Calculated properties

Within PBEsol, Ag<sub>3</sub>SF (R3) is found to have an electron effective mass of 0.30 m_e.